Ca1 Cu1 O8 Pu2 [Cmmm] was studied in r2SCAN shifted to the HSE06 gap, where its theoretical offset of the absorption onset above the band gap equals 0.01 eV, its direct absorption onset at α = 10 μm⁻¹ equals 2.53 eV, its α_dir(589 nm) equals 0.00 per μm and its ideal solar cell efficiency for a 0.5 μm thick absorber with direct absorption only equals 17.5 %.

Within r2SCAN+U shifted to the HSE06 gap, As1 Ni1 O6 Zn2 [C2/c] is found to have a theoretical offset of the absorption onset above the band gap of 0.10 eV, a direct absorption onset at α = 10 μm⁻¹ of 2.82 eV, an α_dir(589 nm) of 0.00 per μm and an ideal solar cell efficiency for a 0.5 μm thick absorber with direct absorption only of 8.1 %.

Within r2SCAN shifted to the HSE06 gap, Ba2 Hf1 S6 Ti1 [R3̄m] is found to have a theoretical offset of the absorption onset above the band gap of 0.51 eV, a direct absorption onset at α = 10 μm⁻¹ of 1.71 eV, an α_dir(589 nm) of 28 per μm and an ideal solar cell efficiency for a 0.5 μm thick absorber with direct absorption only of 17.1 %.

Bi1 Cl1 Mg1 S2 [C2/m] was studied in r2SCAN shifted to the HSE06 gap + SOC, where its theoretical offset of the absorption onset above the band gap equals 0.14 eV, its direct absorption onset at α = 10 μm⁻¹ equals 2.81 eV, its α_dir(589 nm) equals 0.00 per μm and its ideal solar cell efficiency for a 0.5 μm thick absorber with direct absorption only equals 9.0 %.